Relaxed structures from a DFT study of Ni(CO) adsorbed on Si-terminated NiSi2(111) precovered with 10.4 Si per nm²

They can include metastable forms and reference structures, such as a clean host or a free molecule. Learned potentials proposed many of the starting structures, and made any amorphous part.

A slab (CNi37OSi84), relaxed in rev-vdW-DF2 with the first 54 atoms held:
123
Lattice="11.5344 0 0 -5.7672 9.9891 0 0 0 30" pbc="T T F"
Si 0 2.22 6
Si 3.845 2.22 6
Si 7.69 2.22 6
Si -1.922 5.55 6
Si 1.922 5.55 6
Si 5.767 5.55 6
Si -3.845 8.879 6
Si 0 8.879 6
Si 3.845 8.879 6
Ni 1.922 1.11 6.785
Ni 5.767 1.11 6.785
Ni 9.612 1.11 6.785
Ni 0 4.44 6.785
Ni 3.845 4.44 6.785
Ni 7.69 4.44 6.785
Ni -1.922 7.769 6.785
Ni 1.922 7.769 6.785
Ni 5.767 7.769 6.785
Si 0 0 7.57
Si 3.845 0 7.57
Si 7.69 0 7.57
Si -1.922 3.33 7.57
Si 1.922 3.33 7.57
Si 5.767 3.33 7.57
Si -3.845 6.659 7.57
Si 0 6.659 7.57
Si 3.845 6.659 7.57
Si 1.922 1.11 9.139
Si 5.767 1.11 9.139
Si 9.612 1.11 9.139
Si 0 4.44 9.139
Si 3.845 4.44 9.139
Si 7.69 4.44 9.139
Si -1.922 7.769 9.139
Si 1.922 7.769 9.139
Si 5.767 7.769 9.139
Ni 0 0 9.924
Ni 3.845 0 9.924
Ni 7.69 0 9.924
Ni -1.922 3.33 9.924
Ni 1.922 3.33 9.924
Ni 5.767 3.33 9.924
Ni -3.845 6.659 9.924
Ni 0 6.659 9.924
Ni 3.845 6.659 9.924
Si 0 2.22 10.709
Si 3.845 2.22 10.709
Si 7.69 2.22 10.709
Si -1.922 5.55 10.709
Si 1.922 5.55 10.709
Si 5.767 5.55 10.709
Si -3.845 8.879 10.709
Si 0 8.879 10.709
Si 3.845 8.879 10.709
Si -1.889 3.304 12.286
Si 1.936 3.301 12.286
Si 5.792 3.3 12.277
Si -3.819 6.629 12.278
Si 0.025 6.628 12.281
Si 3.868 6.627 12.279
Si -5.743 9.98 12.281
Si -1.903 9.979 12.276
Si 1.955 9.98 12.275
Ni 5.792 5.515 13.047
Ni -3.823 8.85 13.03
Ni 3.871 8.846 13.03
Ni 0.025 8.854 13.009
Ni 0.023 2.196 13.104
Ni 3.861 2.21 13.068
Ni 7.721 2.212 13.067
Ni -1.898 5.521 13.067
Ni 1.947 5.517 13.066
Si 5.793 1.073 13.804
Si 5.791 7.75 13.807
Si -1.891 7.761 13.816
Si 1.939 7.758 13.817
Si 1.951 1.069 13.863
Si 9.633 1.066 13.862
Si 0.025 4.413 13.87
Si 3.87 4.419 13.861
Si 7.715 4.419 13.863
Si 3.862 2.18 15.436
Si 7.751 2.183 15.435
Si -1.884 5.461 15.439
Si 1.952 5.461 15.437
Si 5.801 5.461 15.41
Si -3.803 8.843 15.4
Si 0.039 8.846 15.376
Si 3.882 8.844 15.402
Si 0.039 2.167 15.505
Ni 5.81 1.02 16.063
Ni -1.872 7.693 16.099
Ni 1.951 7.692 16.099
Ni 5.806 7.663 16.08
Ni 1.986 1.002 16.175
Ni 9.628 1.005 16.175
Ni 0.034 4.402 16.214
Ni 3.874 4.399 16.212
Ni 7.728 4.402 16.216
Si 5.804 3.202 16.925
Si 0.038 6.644 16.922
Si -3.803 6.657 16.928
Si 3.88 6.654 16.925
Si 1.957 3.192 16.994
Si 9.651 3.195 16.997
Si -5.73 9.955 16.989
Si 3.938 0.128 17.223
Si 7.673 0.133 17.226
Si -1.898 8.055 18.419
Si 1.949 8.06 18.418
Si 5.794 8.099 18.433
Ni 5.779 1.326 18.458
Si 0.033 4.786 18.689
Si 3.843 4.783 18.69
Si 7.752 4.792 18.692
Si 1.941 3.497 19.349
Si 5.8 3.559 19.302
Si -1.883 3.507 19.352
Si -3.828 7.094 19.439
Si 0.027 7.065 19.422
Si 3.881 7.088 19.43
C 5.72 0.6 20.061
O 5.681 0.198 21.143

A slab (CNi37OSi84), relaxed in rev-vdW-DF2 with the first 54 atoms held:
123
Lattice="11.5344 0 0 -5.7672 9.9891 0 0 0 30" pbc="T T F"
Si 0 2.22 6
Si 3.845 2.22 6
Si 7.69 2.22 6
Si -1.922 5.55 6
Si 1.922 5.55 6
Si 5.767 5.55 6
Si -3.845 8.879 6
Si 0 8.879 6
Si 3.845 8.879 6
Ni 1.922 1.11 6.785
Ni 5.767 1.11 6.785
Ni 9.612 1.11 6.785
Ni 0 4.44 6.785
Ni 3.845 4.44 6.785
Ni 7.69 4.44 6.785
Ni -1.922 7.769 6.785
Ni 1.922 7.769 6.785
Ni 5.767 7.769 6.785
Si 0 0 7.57
Si 3.845 0 7.57
Si 7.69 0 7.57
Si -1.922 3.33 7.57
Si 1.922 3.33 7.57
Si 5.767 3.33 7.57
Si -3.845 6.659 7.57
Si 0 6.659 7.57
Si 3.845 6.659 7.57
Si 1.922 1.11 9.139
Si 5.767 1.11 9.139
Si 9.612 1.11 9.139
Si 0 4.44 9.139
Si 3.845 4.44 9.139
Si 7.69 4.44 9.139
Si -1.922 7.769 9.139
Si 1.922 7.769 9.139
Si 5.767 7.769 9.139
Ni 0 0 9.924
Ni 3.845 0 9.924
Ni 7.69 0 9.924
Ni -1.922 3.33 9.924
Ni 1.922 3.33 9.924
Ni 5.767 3.33 9.924
Ni -3.845 6.659 9.924
Ni 0 6.659 9.924
Ni 3.845 6.659 9.924
Si 0 2.22 10.709
Si 3.845 2.22 10.709
Si 7.69 2.22 10.709
Si -1.922 5.55 10.709
Si 1.922 5.55 10.709
Si 5.767 5.55 10.709
Si -3.845 8.879 10.709
Si 0 8.879 10.709
Si 3.845 8.879 10.709
Si -1.897 3.299 12.277
Si 1.957 3.304 12.286
Si 5.781 3.302 12.286
Si -3.821 6.628 12.279
Si 0.026 6.629 12.278
Si 3.871 6.628 12.281
Si -5.734 9.98 12.275
Si -1.897 9.979 12.281
Si 1.943 9.979 12.276
Ni -1.896 5.514 13.046
Ni -3.818 8.847 13.03
Ni 0.023 8.849 13.03
Ni 3.871 8.854 13.01
Ni 0.033 2.212 13.067
Ni 3.869 2.196 13.104
Ni 7.707 2.211 13.068
Ni 1.948 5.522 13.066
Ni 5.793 5.517 13.065
Si 9.638 1.073 13.804
Si -1.898 7.749 13.806
Si 1.955 7.761 13.818
Si 5.785 7.758 13.817
Si 1.945 1.066 13.862
Si 5.797 1.069 13.863
Si 0.027 4.419 13.863
Si 3.87 4.413 13.869
Si 7.716 4.419 13.862
Si 0.063 2.183 15.435
Si 7.708 2.181 15.437
Si -1.886 5.462 15.41
Si 1.963 5.462 15.438
Si 5.799 5.461 15.437
Si -3.806 8.844 15.401
Si 0.044 8.843 15.4
Si 3.886 8.848 15.378
Si 3.885 2.166 15.505
Ni 9.656 1.021 16.063
Ni -1.881 7.663 16.079
Ni 1.975 7.694 16.101
Ni 5.798 7.692 16.099
Ni 1.94 1.005 16.175
Ni 5.834 1.002 16.175
Ni 0.041 4.403 16.215
Ni 3.881 4.402 16.213
Ni 7.721 4.4 16.213
Si 9.652 3.204 16.926
Si 3.884 6.643 16.922
Si -3.808 6.655 16.926
Si 0.044 6.657 16.928
Si 1.962 3.195 16.997
Si 5.803 3.193 16.994
Si -1.883 9.956 16.989
Si -0.014 0.131 17.223
Si 7.787 0.126 17.22
Si -1.885 8.097 18.432
Si 1.958 8.056 18.424
Si 5.805 8.058 18.419
Ni 9.641 1.326 18.459
Si 0.069 4.788 18.691
Si 3.883 4.783 18.686
Si 7.694 4.783 18.69
Si 5.793 3.497 19.349
Si -1.884 3.558 19.303
Si 1.969 3.503 19.352
Si -3.799 7.087 19.433
Si 0.027 7.09 19.439
Si 3.883 7.062 19.423
C 9.636 0.595 20.06
O 9.642 0.185 21.14

A slab (CNi37OSi84), relaxed in rev-vdW-DF2 with the first 54 atoms held:
123
Lattice="11.5344 0 0 -5.7672 9.9891 0 0 0 30" pbc="T T F"
Si 0 2.22 6
Si 3.845 2.22 6
Si 7.69 2.22 6
Si -1.922 5.55 6
Si 1.922 5.55 6
Si 5.767 5.55 6
Si -3.845 8.879 6
Si 0 8.879 6
Si 3.845 8.879 6
Ni 1.922 1.11 6.785
Ni 5.767 1.11 6.785
Ni 9.612 1.11 6.785
Ni 0 4.44 6.785
Ni 3.845 4.44 6.785
Ni 7.69 4.44 6.785
Ni -1.922 7.769 6.785
Ni 1.922 7.769 6.785
Ni 5.767 7.769 6.785
Si 0 0 7.57
Si 3.845 0 7.57
Si 7.69 0 7.57
Si -1.922 3.33 7.57
Si 1.922 3.33 7.57
Si 5.767 3.33 7.57
Si -3.845 6.659 7.57
Si 0 6.659 7.57
Si 3.845 6.659 7.57
Si 1.922 1.11 9.139
Si 5.767 1.11 9.139
Si 9.612 1.11 9.139
Si 0 4.44 9.139
Si 3.845 4.44 9.139
Si 7.69 4.44 9.139
Si -1.922 7.769 9.139
Si 1.922 7.769 9.139
Si 5.767 7.769 9.139
Ni 0 0 9.924
Ni 3.845 0 9.924
Ni 7.69 0 9.924
Ni -1.922 3.33 9.924
Ni 1.922 3.33 9.924
Ni 5.767 3.33 9.924
Ni -3.845 6.659 9.924
Ni 0 6.659 9.924
Ni 3.845 6.659 9.924
Si 0 2.22 10.709
Si 3.845 2.22 10.709
Si 7.69 2.22 10.709
Si -1.922 5.55 10.709
Si 1.922 5.55 10.709
Si 5.767 5.55 10.709
Si -3.845 8.879 10.709
Si 0 8.879 10.709
Si 3.845 8.879 10.709
Si 1.946 3.3 12.277
Si 5.801 3.304 12.285
Si 9.625 3.302 12.286
Si -3.82 6.629 12.281
Si 0.022 6.628 12.279
Si 3.87 6.629 12.278
Si -5.748 9.98 12.276
Si -1.891 9.98 12.275
Si 1.946 9.98 12.281
Ni 1.947 5.515 13.047
Ni 0.025 8.847 13.03
Ni 3.866 8.85 13.03
Ni -3.821 8.855 13.01
Ni 0.015 2.211 13.069
Ni 3.876 2.213 13.067
Ni 7.712 2.196 13.104
Ni -1.899 5.518 13.066
Ni 5.792 5.522 13.066
Si 1.947 1.074 13.805
Si 1.945 7.75 13.806
Si -1.907 7.758 13.817
Si 5.798 7.761 13.816
Si 5.788 1.067 13.861
Si 9.639 1.069 13.864
Si 0.024 4.419 13.861
Si 3.87 4.419 13.863
Si 7.713 4.413 13.871
Si 0.015 2.18 15.438
Si 3.905 2.184 15.435
Si -1.895 5.462 15.438
Si 1.955 5.462 15.41
Si 5.805 5.461 15.438
Si -3.807 8.848 15.378
Si 0.037 8.845 15.401
Si 3.886 8.843 15.399
Si 7.727 2.167 15.506
Ni 1.963 1.022 16.064
Ni -1.894 7.694 16.101
Ni 1.96 7.664 16.079
Ni 5.817 7.693 16.098
Ni 5.782 1.005 16.174
Ni 9.674 1.001 16.176
Ni 0.027 4.401 16.213
Ni 3.882 4.403 16.215
Ni 7.722 4.401 16.215
Si 1.958 3.205 16.925
Si -3.808 6.643 16.923
Si 0.034 6.655 16.926
Si 3.886 6.658 16.928
Si 5.802 3.195 16.999
Si 9.645 3.192 16.994
Si 1.958 9.956 16.99
Si 0.094 0.125 17.221
Si 3.827 0.13 17.218
Si -1.894 8.06 18.421
Si 1.954 8.096 18.431
Si 5.794 8.053 18.421
Ni 1.934 1.328 18.46
Si 0.002 4.784 18.691
Si 3.914 4.789 18.689
Si 7.727 4.784 18.69
Si -1.898 3.496 19.35
Si 1.96 3.559 19.303
Si 5.813 3.505 19.354
Si -3.815 7.063 19.424
Si 0.04 7.09 19.433
Si 3.866 7.09 19.439
C 1.874 0.601 20.061
O 1.83 0.198 21.142

A slab (CNi37OSi84), relaxed in rev-vdW-DF2 with the first 54 atoms held:
123
Lattice="11.5344 0 0 -5.7672 9.9891 0 0 0 30" pbc="T T F"
Si 0 2.22 6
Si 3.845 2.22 6
Si 7.69 2.22 6
Si -1.922 5.55 6
Si 1.922 5.55 6
Si 5.767 5.55 6
Si -3.845 8.879 6
Si 0 8.879 6
Si 3.845 8.879 6
Ni 1.922 1.11 6.785
Ni 5.767 1.11 6.785
Ni 9.612 1.11 6.785
Ni 0 4.44 6.785
Ni 3.845 4.44 6.785
Ni 7.69 4.44 6.785
Ni -1.922 7.769 6.785
Ni 1.922 7.769 6.785
Ni 5.767 7.769 6.785
Si 0 0 7.57
Si 3.845 0 7.57
Si 7.69 0 7.57
Si -1.922 3.33 7.57
Si 1.922 3.33 7.57
Si 5.767 3.33 7.57
Si -3.845 6.659 7.57
Si 0 6.659 7.57
Si 3.845 6.659 7.57
Si 1.922 1.11 9.139
Si 5.767 1.11 9.139
Si 9.612 1.11 9.139
Si 0 4.44 9.139
Si 3.845 4.44 9.139
Si 7.69 4.44 9.139
Si -1.922 7.769 9.139
Si 1.922 7.769 9.139
Si 5.767 7.769 9.139
Ni 0 0 9.924
Ni 3.845 0 9.924
Ni 7.69 0 9.924
Ni -1.922 3.33 9.924
Ni 1.922 3.33 9.924
Ni 5.767 3.33 9.924
Ni -3.845 6.659 9.924
Ni 0 6.659 9.924
Ni 3.845 6.659 9.924
Si 0 2.22 10.709
Si 3.845 2.22 10.709
Si 7.69 2.22 10.709
Si -1.922 5.55 10.709
Si 1.922 5.55 10.709
Si 5.767 5.55 10.709
Si -3.845 8.879 10.709
Si 0 8.879 10.709
Si 3.845 8.879 10.709
Si -1.896 3.308 12.274
Si 1.946 3.298 12.281
Si 5.799 3.3 12.28
Si -3.823 6.634 12.274
Si 0.03 6.634 12.275
Si 3.87 6.624 12.285
Si -5.746 9.983 12.278
Si -1.893 9.987 12.279
Si 1.959 9.984 12.278
Ni -1.897 5.524 13.04
Ni -3.823 8.862 13.023
Ni 0.036 8.861 13.024
Ni 3.873 8.85 13.043
Ni 0.016 2.209 13.077
Ni 3.874 2.215 13.086
Ni 7.727 2.21 13.078
Ni 1.942 5.507 13.063
Ni 5.799 5.509 13.062
Si 1.944 1.089 13.824
Si 5.804 1.088 13.826
Si 1.948 7.74 13.804
Si 5.798 7.742 13.805
Si -1.894 7.755 13.771
Si 9.64 1.077 13.86
Si 0.017 4.418 13.863
Si 3.874 4.426 13.874
Si 7.728 4.419 13.863
Si -1.88 5.497 15.396
Si 1.956 5.451 15.44
Si 5.82 5.453 15.439
Si -3.815 8.871 15.377
Si 0.064 8.871 15.38
Si 3.891 8.851 15.412
Si 0.031 2.195 15.468
Si 3.895 2.211 15.469
Si 7.755 2.197 15.469
Ni -1.877 7.72 16.049
Ni 1.959 1.052 16.114
Ni 5.832 1.053 16.117
Ni 1.964 7.674 16.095
Ni 5.816 7.677 16.095
Ni 9.661 1.022 16.171
Ni 0.003 4.417 16.214
Ni 3.89 4.415 16.226
Ni 7.772 4.421 16.213
Si 3.892 0.047 16.91
Si -3.78 6.664 16.884
Si 0.024 6.659 16.88
Si 3.89 6.657 16.941
Si 1.952 3.222 16.985
Si 5.829 3.225 16.987
Si 9.655 3.203 17.021
Si -5.7 9.978 17.011
Si 1.951 9.975 17.009
Si -1.874 8.243 18.389
Si 1.961 8.095 18.456
Si 5.829 8.093 18.453
Si -0.044 4.746 18.625
Si 7.836 4.745 18.625
Si 3.896 4.838 18.709
Si 1.926 3.594 19.338
Si 5.863 3.594 19.341
Si -3.698 7.117 19.337
Si -0.049 7.118 19.332
Si -1.872 3.291 19.44
Si 3.896 7.124 19.446
Ni -1.868 5.61 19.952
C -1.878 5.539 21.741
O -1.881 5.468 22.888
